DFT results

compound  symmetry  case  method  DOS spin polarization near EF [%]  largest atomic spin magnetic moment [μ_B]  strain energy [meV atom⁻¹]  direction-averaged in-plane stress σip (positive for tension) [GPa]
CrAu₂O₂  P3̄m1, No. 164  +0.5% biaxial strain in the (0001) plane  r²SCAN  85.33  2.425  0.583  1.442